{"compound": "reaction Ru(tmm)(CO)3* → Ru(CH2C(CH)CH2)(CO)3* + H* on Ru(0001) precovered with 5.0 O per nm²", "system": "1.59 nm² cell, tmm: trimethylenemethane", "method": "harmonic transition-state theory on RPBE//rev-vdW-DF2", "remark": "may be too fast, as any rise to the separated fragments isn't counted", "log10(kf/s⁻¹) at 200 °C": 10.4, "log10(kf/s⁻¹) at 300 °C": 10.9, "log10(kf/s⁻¹) at 400 °C": 11.2, "log10 γ (reaction probability per gas-phase collision with the surface, no blocking by the layer, 300 °C)": -7.1}
{"compound": "Mo–CH3C(CH2)(CH3)N bond cleavage in adsorbed Mo(CH3C(CH2)(CH3)N) on Mo(110), with both fragments staying adsorbed", "method": "harmonic transition-state theory on r2SCAN+rVV10//rev-vdW-DF2", "remark": "the same calculation in rev-vdW-DF2 missed its lab check on barriers; an earlier saddle may be higher", "log10(kf/s⁻¹) at 200 °C": 8.8, "log10(kf/s⁻¹) at 300 °C": 9.5, "log10(kf/s⁻¹) at 400 °C": 10.0, "log10 of the reverse rate coefficient in s⁻¹ per surface site at 300 °C, for unit coverages of the reacting species": 8.1}